DFT results

[PBEsol] monoclinic BiLaRb2Te2S2 [#10]: harmonic average of the effective mass of holes over crystal directions = 0.947 m0, Hill-averaged shear modulus GH = 17.80 GPa, E_VRH = 44.82 GPa, frequency of the highest optical mode at Γ in the computed cell = 208.8 cm^-1, isotropic Poisson ratio (VRH) = 0.259, longitudinal wave speed cL in a polycrystal = 3.288 km/s
[r²SCAN] KRbAl2Te4 [P2/m]: harmonic average of the effective mass of holes over crystal directions = 1.100 m0
[PBEsol] tetragonal Na2RbLiS2 [#99]: harmonic average of the effective mass of holes over crystal directions = 0.867 m0
[r²SCAN] KAlGe [P-6m2] (remark: doubtful): harmonic average of the effective mass of holes over crystal directions = 0.439 m0
[BLYP] AgGa5S4Se4 [P-42m] (remark: doubtful: the gap is so narrow that the bands may be inverted): harmonic average of the effective mass of holes over crystal directions = 0.915 m0
[PBEsol] tetragonal ordered Sr0.8Ca0.2Te [#139]: harmonic average of the effective mass of holes over crystal directions = 0.325 m0, Hill-averaged shear modulus GH = 22.38 GPa, E_VRH = 55.74 GPa, elastic tensor component C11 = 64.69 GPa, elastic tensor component C12 = 33.69 GPa
[r²SCAN] orthorhombic AlSc2YN4 [#65]: harmonic average of the effective mass of holes over crystal directions = 0.385 m0
[rVV10] monoclinic La3H3I2ClBr3 [#8]: harmonic average of the effective mass of holes over crystal directions = 2.402 m0, Hill-averaged shear modulus GH = 14.51 GPa, E_VRH = 36.48 GPa, isotropic Poisson ratio (VRH) = 0.257
[r²SCAN] tetragonal Zn2Cd2MgSe5 [#119]: harmonic average of the effective mass of holes over crystal directions = 0.348 m0
[r²SCAN] monoclinic Hg3PI3 [#6]: harmonic average of the effective mass of holes over crystal directions = 0.236 m0
[GAM] tetragonal HgNaSbTe4 [#82]: harmonic average of the effective mass of holes over crystal directions = 0.904 m0
[mBEEF] monoclinic AsPTe3 [#8] (remark: doubtful: the gap is so narrow that the bands may be inverted): harmonic average of the effective mass of holes over crystal directions = 0.162 m0
[mBEEF] Cs2PdS2 [Immm] (remark: doubtful): harmonic average of the effective mass of holes over crystal directions = 1.486 m0
[r²SCAN] rhombohedral Bi2Sr3O8 [#166]: harmonic average of the effective mass of holes over crystal directions = 0.948 m0
[r²SCAN] tetragonal CdCsP [#129] (remark: doubtful): harmonic average of the effective mass of holes over crystal directions = 0.545 m0
[BEEF-vdW] orthorhombic SnCsH [#40]: harmonic average of the effective mass of holes over crystal directions = 2.031 m0, Hill-averaged shear modulus GH = 5.55 GPa, E_VRH = 14.18 GPa, isotropic Poisson ratio (VRH) = 0.279, longitudinal wave speed cL in a polycrystal = 2.181 km/s
[TM] trigonal Mg2Na2Si2O7 [#162] (remark: doubtful): harmonic average of the effective mass of holes over crystal directions = 1.659 m0
[HISS] PbCl2F [I4/mmm]: harmonic average of the effective mass of holes over crystal directions = 0.454 m0
[r2SCAN+D3(BJ)-ATM] monoclinic ScYGeO5 [#15]: harmonic average of the effective mass of holes over crystal directions = 1.140 m0
[r²SCAN] monoclinic La3K3S3Te2Se [#8]: harmonic average of the effective mass of holes over crystal directions = 0.780 m0, frequency of the highest optical mode at Γ in the computed cell = 213.7 cm^-1, alloy formation enthalpy from the R3m parent compounds KLaSSe and KLaSTe = 4.065 meV per atom
[PBEsol] Li3VTe4 [P-43m]: harmonic average of the effective mass of holes over crystal directions = 1.054 m0, elastic tensor component C11 = 18.85 GPa, elastic tensor component C12 = 2.32 GPa, elastic tensor component C44 = -0.07 GPa
[r2SCAN+D3(BJ)] rhombohedral Pt2ZnMgO6 [#146]: harmonic average of the effective mass of holes over crystal directions = 1.886 m0, frequency of the highest optical mode at Γ in the computed cell = 653.1 cm^-1, alloy formation enthalpy from the R3c parent compounds MgPtO3 and ZnPtO3 = 2.291 meV per atom
[r2SCAN-L] orthorhombic Cd2Mg2STe3 [#25]: harmonic average of the effective mass of holes over crystal directions = 0.626 m0
[TASK] Au2CdI4 [P-42m]: harmonic average of the effective mass of holes over crystal directions = 0.593 m0
[HLE17] tetragonal ordered Mg0.6Hg0.4Se [#119]: harmonic average of the effective mass of holes over crystal directions = 0.547 m0
[optB88-vdW] triclinic PtSe6Br2 [#2]: harmonic average of the effective mass of holes over crystal directions = 0.781 m0
[MS0] trigonal GaB2P2Sb [#156]: harmonic average of the effective mass of holes over crystal directions = 0.258 m0
[PBEsol] monoclinic Ca4SeSF4 [#12] (remark: doubtful): harmonic average of the effective mass of holes over crystal directions = 0.984 m0
[PBEsol] rhombohedral Zn3HgCdTe5 [#160]: harmonic average of the effective mass of holes over crystal directions = 0.122 m0, Hill-averaged shear modulus GH = 18.73 GPa, E_VRH = 49.45 GPa, elastic tensor component C11 = 70.64 GPa, elastic tensor component C12 = 34.27 GPa
[PBEsol] BaMoO4 [I41/amd] (remark: doubtful): harmonic average of the effective mass of holes over crystal directions = 2.537 m0
[r2SCAN+rVV10] monoclinic MnBaSO [#11] (remark: doubtful): harmonic average of the effective mass of holes over crystal directions = 2.761 m0
[mTASK] monoclinic ZnCdMgTe3 [#8]: harmonic average of the effective mass of holes over crystal directions = 0.389 m0